compound & case & functional & remark & axial hyperfine parameter b of ⁹¹Zr (defined by A∥ = a + 2b) [MHz] \\
\hline
monoclinic ZrO$_2$ & N incorporated on the O sublattice complexed with C incorporated on the O sublattice (N$_\text{O}$–C$_\text{O}$), charge +2, spin 1/2, on the O site with 3 Zr at a mean 2.09 Å and the O site with 3 Zr at a mean 2.09 Å, about C1 symmetry, nucleus: Zr with 5 O at 2.06 to 2.18 Å, 1 N at 2.28 Å and 1 C at 2.29 Å, 2.29 Å from the atom with the most spin & HSE06 & hardly checked against measurements for such a metal; the orbital term is left out, and may be large; the isotropic part lacks core polarization & -16.6 \\